Calculated properties

r²SCAN+rVV10 run on Si(100)-(2×1) slab fully H-capped at the dimers, one H per dimer atom, etch step F2(g) → F (on a further Si) + F (on its neighbour Si), with the surface's Si-Si parted (the first reaction of F2 near the Si-Si dimer bond of (*Si)2(*SiH)SiH; doped with As; As in place of a subsurface Si, two bonds from the site), 1.18 nm² cell (remark: not checked against measurements) finished: reaction energy (from the separated reactants to the product) = -6.49 eV
r²SCAN+rVV10//rev-vdW-DF2 run on reaction Mo(N(CH3)2)4(NH)* → Mo(N(CH3)2)3(NH)* + N(CH3)2* on Mo/N-terminated β-Mo2N(001) (remark: this method puts whole depositions too far uphill) finished: reaction energy (each species adsorbed separately) = -0.93 eV
rev-vdW-DF2//r²SCAN+rVV10 run on amorphous SiO2 with a methylated surface, used as a model of SiOCH, having 2.8 Si-CH3 and 1.4 OH per square nanometer, reaction C-H* + RuO4 → C-(RuO4·H)* at a full inhibitor layer of 1,3-dimethylimidazol-2-ylidene (bound by IMe + H* → C5H9N2*; 0.7 per nm²), 1.45 nm² cell (remark: not checked against measurements; one patch of a glass that a learned potential made; the slab may have a lower form) finished: reaction energy (from the separated reactants to the adsorbed products) = -0.69 eV
rev-vdW-DF2 run on reaction dmap* → CH3N(CH3)CH2C(CH3)O* + H* on Ni/Si-terminated NiSi(111), dmap: 1-dimethylamino-2-propoxide (remark: not checked against measurements) finished: reaction energy (each species adsorbed separately) = -0.32 eV
RPBE//rev-vdW-DF2 run on the reaction Mo(CH2CHCHCH2)2* → Mo(CH2CHCHCH2)* + CH2CHCHCH2* on Mo(110) (remark: this method puts whole depositions too far uphill) finished: reaction energy (each species adsorbed separately) = -0.18 eV
ωB97M-V//r²SCAN+rVV10 run on a-Si3N4 surface bearing 4.3 NH2 groups and 4.3 NH groups per nm², reaction [CHO2]* + Mo(CO)6 → [CHO2]Mo(CO)5* + CO at a full inhibitor layer of HCOOH (bound by HCOOH + NH2* → CHO2* + NH3; 4.3 per nm²), 1.16 nm² cell (remark: not checked against measurements; its edge-sharing tetrahedra may be unusually reactive; one patch of a glass that a learned potential made; the slab has a lower form) finished: reaction energy (from the separated reactants to the adsorbed products) = 0.12 eV
RPBE//r²SCAN+rVV10 run on otherwise clean Si0.5Ge0.5(001)(2×1) of an unrelaxed epilayer lattice-locked to silicon, −2.0% biaxial strain, reaction PH* → P* + H* (decomposition of an adsorbed fragment; the group's H moves to a surface Ge atom that is bonded to its site) bridging neighbouring atoms of two dimers in one row (Si and Si), 2.36 nm² cell (remark: not checked against measurements; one random arrangement of the alloy; the reference surface relaxed to a lower form) finished: reaction energy = 0.48 eV, reaction energy (to the product, at the best site found) = -0.23 eV
optB88-vdW//rev-vdW-DF2 run on reaction RhO(Cp)* → RhO* + (Cp)* on Rh(111) (remark: this method puts whole depositions too far uphill) finished: reaction energy (each species adsorbed separately) = 0.15 eV
rev-vdW-DF2//r²SCAN+rVV10 run on Nb(110) with 4.9 Cl per nm² on its terrace, etch step *NbO + *Cl → NbOCl(g) (the Nb is an adatom, and takes Cl from the terrace), 1.23 nm² cell (remark: not checked against measurements; its electronic state is in doubt) finished: reaction energy (to the adsorbed products, before desorption) = -0.17 eV
optB88-vdW//rev-vdW-DF2 run on Cu(P(CH3)3)* → Cu* + P(CH3)3* on Cu(111) (remark: this method puts whole depositions too far uphill) finished: reaction energy (each species adsorbed separately) = 0.17 eV
optB88-vdW//r²SCAN+rVV10 run on amorphous Si2N2O with surface coverages of 1.7 nm⁻² for NH2, 3.4 nm⁻² for OH and 3.4 nm⁻² for NH, reaction N-H* + B2H6 → N-B2H5* + H2, 1.18 nm² cell (remark: not checked against measurements; its edge-sharing tetrahedra may be unusually reactive; one patch of a glass that a learned potential made; other bonds change too; the slab has a lower form) finished: reaction energy (from the separated reactants to the adsorbed products) = -0.86 eV, reaction energy (from the separated reactants to the separated products) = -0.78 eV, desorption energy of the gaseous product = 0.09 eV
optB88-vdW//rev-vdW-DF2 run on the reaction Ir(MeCp)(chd)* → Ir(chd)* + (MeCp)* on Ir(211), chd: 1,3-cyclohexadiene (remark: this method puts whole depositions too far uphill) finished: reaction energy (each species adsorbed separately) = -1.38 eV